Computed values

PET-OMat-S (machine-learned potential) predicts that Mg4S2SeTe [P4mm] has a volume of 21.2 Å³/atom.
PBEsol predicts that CaMgO6 [C2] has a volume of 10.6 Å³/atom.
HSE06 predicts that V3Te [Pm-3n] has a volume of 14.2 Å³/atom.
PBEsol gives Rh2Ni [Pmmn] a volume of 12.6 Å³/atom.
optB88-vdW predicts that Nb2MoWSe8 [Pmm2] has a volume of 22.0 Å³/atom.
rMS-RPBEl predicts that Sc3Zn4SnSi [P-6] has a volume of 17.9 Å³/atom.
HSE06 gives ZrTiGe2Te2 [P4mm] a volume of 20.3 Å³/atom.
LDA predicts that cubic calcium hexafluorozirconate [Fm-3m] has a volume of 18.5 Å³/atom.